Simulation summary

r2SCAN run on zirconium gallium antimonide (Zr4GaSb) (P4/mcc, No. 124) finished: average Bader volume per Zr atom = 19.8 Å^3, average Bader volume per Ga atom = 22.9 Å^3, average Bader volume per Sb atom = 27.2 Å^3
r²SCAN+rVV10 run on ordered Cs0.5K0.5TlCl4 (I-4, No. 82) finished: average Bader volume per Cs atom = 35.8 Å^3, average Bader volume per K atom = 21.7 Å^3, average Bader volume per Tl atom = 20.7 Å^3, average Bader volume per Cl atom = 34.2 Å^3
r2SCAN run on Cu2AsO5 (Cmcm) finished: average Bader volume per Cu atom = 8.6 Å^3, average Bader volume per As atom = 6.3 Å^3, average Bader volume per O atom = 12.4 Å^3
r2SCAN run on TcAl4 (Cm) finished: average Bader volume per Tc atom = 34.6 Å^3, average Bader volume per Al atom = 10.3 Å^3
r²SCAN+U+rVV10 run on cesium silver chromium chloride (CsAg2CrCl8) (P-1, No. 2) finished: average Bader volume per Cs atom = 38.0 Å^3, average Bader volume per Ag atom = 18.1 Å^3, average Bader volume per Cr atom = 9.0 Å^3, average Bader volume per Cl atom = 29.0 Å^3
r2SCAN run on ordered Hf3In0.25Al0.75 (P4/mmm, No. 123) finished: average Bader volume per Hf atom = 19.8 Å^3, average Bader volume per In atom = 25.9 Å^3, average Bader volume per Al atom = 21.5 Å^3
r2SCAN run on intermetallic RhPt3 (Cmmm, No. 65) finished: average Bader volume per Rh atom = 13.7 Å^3, average Bader volume per Pt atom = 15.4 Å^3
r2SCAN run on copper gold silicide (Cu5Au2Si) (I4/mmm, No. 139) finished: average Bader volume per Cu atom = 11.1 Å^3, average Bader volume per Au atom = 18.1 Å^3, average Bader volume per Si atom = 13.3 Å^3
r2SCAN run on sodium lead plutonium sulfide (Na2PbPuS4) (P2/m, No. 10) finished: average Bader volume per Na atom = 9.8 Å^3, average Bader volume per Pb atom = 24.0 Å^3, average Bader volume per Pu atom = 19.2 Å^3, average Bader volume per S atom = 32.7 Å^3
r2SCAN run on potassium rhodium oxide (K8Rh3O8) (C2/m, No. 12) finished: average Bader volume per K atom = 20.9 Å^3, average Bader volume per Rh atom = 28.0 Å^3, average Bader volume per O atom = 17.9 Å^3
r2SCAN run on calcium gallium phosphide (Ca4GaP) (P4/mmm, No. 123) finished: average Bader volume per Ca atom = 17.3 Å^3, average Bader volume per Ga atom = 60.6 Å^3, average Bader volume per P atom = 48.9 Å^3
r2SCAN run on Li2LaAtO6 (R-3, No. 148) finished: average Bader volume per Li atom = 3.0 Å^3, average Bader volume per La atom = 19.7 Å^3, average Bader volume per At atom = 11.1 Å^3, average Bader volume per O atom = 16.1 Å^3
r²SCAN+rVV10 run on lanthanum gold nitride (La3AuN) (Ima2, No. 46) finished: average Bader volume per La atom = 24.1 Å^3, average Bader volume per Au atom = 39.2 Å^3, average Bader volume per N atom = 15.4 Å^3
r²SCAN+rVV10 run on potassium thallium telluride (KTlTe) (Pnma, No. 62) finished: average Bader volume per K atom = 21.9 Å^3, average Bader volume per Tl atom = 36.3 Å^3, average Bader volume per Te atom = 49.9 Å^3
r²SCAN+U run on Rb3NpF6 (P21/c) finished: average Bader volume per Rb atom = 27.0 Å^3, average Bader volume per Np atom = 19.9 Å^3, average Bader volume per F atom = 19.1 Å^3
r²SCAN+U run on BaCuAs2O7 (P21/c, No. 14) finished: average Bader volume per Ba atom = 23.9 Å^3, average Bader volume per Cu atom = 10.9 Å^3, average Bader volume per As atom = 7.7 Å^3, average Bader volume per O atom = 15.6 Å^3
r²SCAN+U run on cadmium gallium chromium oxide (CdGaCrO4) (Imma, No. 74) finished: average Bader volume per Cd atom = 16.2 Å^3, average Bader volume per Ga atom = 7.3 Å^3, average Bader volume per Cr atom = 8.0 Å^3, average Bader volume per O atom = 12.1 Å^3
r2SCAN run on scandium hafnium silicide (Sc2Hf3Si4) (P21/c, No. 14) finished: average Bader volume per Sc atom = 12.0 Å^3, average Bader volume per Hf atom = 15.3 Å^3, average Bader volume per Si atom = 23.8 Å^3
r2SCAN run on cesium cadmium gallium fluoride (CsCdGaF6) (Imma, No. 74) finished: average Bader volume per Cs atom = 38.2 Å^3, average Bader volume per Cd atom = 14.5 Å^3, average Bader volume per Ga atom = 6.3 Å^3, average Bader volume per F atom = 15.2 Å^3
r²SCAN+rVV10 run on Pt3RhTe8 (R-3m) finished: average Bader volume per Pt atom = 20.5 Å^3, average Bader volume per Rh atom = 17.6 Å^3, average Bader volume per Te atom = 30.6 Å^3
r²SCAN+rVV10 run on LiAgI2Br6 (P-1, No. 2) finished: average Bader volume per Li atom = 3.9 Å^3, average Bader volume per Ag atom = 18.4 Å^3, average Bader volume per I atom = 38.8 Å^3, average Bader volume per Br atom = 34.6 Å^3
r2SCAN run on Li2HfZrO2N2 (P4/mmm) finished: average Bader volume per Li atom = 2.9 Å^3, average Bader volume per Hf atom = 10.4 Å^3, average Bader volume per Zr atom = 10.3 Å^3, average Bader volume per O atom = 14.2 Å^3, average Bader volume per N atom = 14.2 Å^3
r2SCAN run on intermetallic CaMg2Pt2 (I4/mmm, No. 139) finished: average Bader volume per Ca atom = 14.3 Å^3, average Bader volume per Mg atom = 6.3 Å^3, average Bader volume per Pt atom = 37.7 Å^3
r²SCAN+rVV10 run on KCaBiCl6 (P-31c) finished: average Bader volume per K atom = 21.8 Å^3, average Bader volume per Ca atom = 13.1 Å^3, average Bader volume per Bi atom = 20.3 Å^3, average Bader volume per Cl atom = 36.4 Å^3